Computed values

compound; symmetry; theory; calculated energy gap [eV]
LiTaF6; Fm-3m; HSE06; 8.48
monoclinic Ga₂PdRh₃; P2/m, no. 10; LDA; 0.00